According to PBEsol, the (110) surface of TiWN (I41md) (6.0 Å film) has a γ_surf of 3.14 J/m2.